DFT results

Crystal, Theory, "Se-L bond length in the reactant (L = leaving ligand, bound through H) [Å]", Total Wiberg-Mayer bond index to the leaving ligand, k_rel (relaxed force constant) of the bond undergoing dissociation [N/m], Atoms-in-molecules (AIM) charge on the leaving ligand in the reactant [e], Vertical electronic dissociation energy (unrelaxed fragments) [kJ mol⁻¹]
gas-phase reaction SeH2 → SeH + H, PBE0-D3(BJ), 1.464, 0.99, 351, -0.09, 346